We ran DFT (PBE) on tripotassium vanadate (No. 31) and found that its enthalpy of formation is -2.17 eV atom⁻¹.

When NbS$_{4}$ (No. 5) is calculated with HSEsol, the calculated energy gap is 1.60 eV.

When Ca$_{2}$FeSbO$_{6}$ (No. 14) is calculated with r2SCAN+U, the calculated energy gap is 2.55 eV.

When Zn$_{2}$Al$_{2}$S$_{5}$ (No. 156) is calculated with r2SCAN+rVV10, the bulk modulus K is 69 GPa.

We ran DFT (PBE) on LiTbAs (No. 129) (remark: 4f moments left out) and found that its net magnetic moment μ is 0.00 Bohr magnetons per atom.

When potassium manganese chloride (No. 182) is calculated with r2SCAN+U, the density ρ is 2.21 g/cm³. In experiments on KMnCl3 (tetragonal perovskite), the density is 2.67 g/cm³ (flotation in toluene).

We ran DFT (r2SCAN) on LuCo$_{4}$B$_{4}$ (No. 86) (remark: the magnetic order is undecided) and found that its largest atomic magnetic moment is 0.27 Bohr magnetons, its saturation magnetisation μ_0M_s is 0.00 T, its magnitude of the spin polarisation of the Fermi-level density of states is 0.0 % and its energy advantage of parallel spin alignment over the best alternative arrangement is -1 meV per magnetic atom.

We ran DFT (PBE) on α-sodium manganese dioxide (No. 12) and found that its density ρ is 4.05 g/cm³, its signed distance to the hull of all other phases (positive above) is -49 meV atom⁻¹ and its energy of cohesion is 4.53 eV atom⁻¹. Experimentally, NaMnO2 (β, Pmmn) has a density of 4.2 g/cm³.

We ran DFT (r2SCAN) on Ti2VC3 (P-3m1) and found that its density ρ is 5.22 g/cm³, its signed distance to the hull of all other phases (positive above) is 15 meV atom⁻¹, its energy of cohesion is 6.99 eV atom⁻¹ and its DOS at the Fermi level is 0.35 per eV per atom.

When CsCoCl$_{4}$ (No. 22) is calculated with r2SCAN+U, the volume is 40.4 Å³ per atom.

When NaBaAs (P63/mmc) is calculated with DD-RSH-CAM with spin-orbit coupling, the calculated DD-RSH-CAM E$_{g}$(min. direct) − E$_{g}$(fundamental) is 0.24 eV.

We ran hybrid DFT (HSE06) on BeCO3 (Ama2) and found that its calculated energy gap is 7.82 eV.

When U4B3C5 (Pmm2) is calculated with DFT (r2SCAN), the calculated energy gap is 0.00 eV.

We ran DFT (r2SCAN) on Ti2ZnB2 (P-6m2) and found that its volume is 11.9 Å³ per atom.

We ran DFT (r2SCAN) on manganese pyrovanadate (No. 12) and found that its volume is 22.4 Å³ per atom.

When CsLiBr2 (P4/nmm) is calculated with r2SCAN+rVV10, the volume is 32.3 Å³ per atom.

We ran DFT (r2SCAN) on Ti$_{3}$Re$_{4}$Ni$_{2}$ (No. 139) and found that its bulk modulus K is 255 GPa.

When Cs$_{2}$Ba$_{2}$U$_{2}$O$_{9}$ (No. 164) is calculated with DFT (r2SCAN), the net magnetic moment μ is 0.00 Bohr magnetons per atom.

We ran DFT (r2SCAN) on FeCo (No. 227) and found that its enthalpy of formation is -0.10 eV atom⁻¹.

When (Se$_{2}$S$_{6}$)(I$_{2}$) (No. 8) is calculated with r2SCAN+rVV10, the enthalpy of formation is 0.05 eV atom⁻¹.

We ran DFT (r2SCAN) on RbAgH$_{2}$ (No. 71) and found that its calculated minimum direct band gap is 2.26 eV.

We ran DFT (r2SCAN) on CsTiF$_{5}$ (No. 12) and found that its bulk modulus K is 24 GPa.

We ran DFT (r2SCAN) on Cs$_{2}$CoMnO$_{4}$ (No. 82) and found that its largest atomic magnetic moment is 3.18 Bohr magnetons, its saturation magnetisation μ_0M_s is 0.00 T and its energy advantage of parallel spin alignment over the best alternative arrangement is -314 meV per magnetic atom.

We ran r2SCAN+rVV10 on thallium hexafluoroaluminate (No. 148) and found that its enthalpy of formation is -2.75 eV atom⁻¹.